Simulation summary

Mn2FeGe (space group Cmcm) / r2SCAN / magnetic moment per atom: 2.13 Bohr magnetons per atom